Simulation summary

Q: What does r²SCAN+rVV10 give for a free-standing ZrO₂ slab (parent phase: monoclinic P21/c, orientation: (1̄11), cation layers: 6) (bare, doped with 1 Hf for Zr per 44 Å² cell, dopants in the middle layers) (remark: not checked against measurements; the k-mesh can miss a band edge)?
A: The ionization energy (IE) on the side with the higher vacuum energy is 6.85 eV, the E_vac − E_VBM at the surface with the lower E_vac is 6.82 eV, the electron affinity (EA) at the higher-vacuum-level face is 2.93 eV, the electron affinity of the surface with the lower vacuum level is 2.91 eV and the calculated band gap (counting any surface states) is 3.92 eV.